First-principles data

formula & symmetry & method & mean distance between the platinum site and the 12 closest atoms [Å] \\
\hline
Zr-Pt-Fe-Co compound Zr$_3$Pt$_6$Fe$_2$Co & C2/m, monoclinic & DFT-PBEsol & 2.770 \\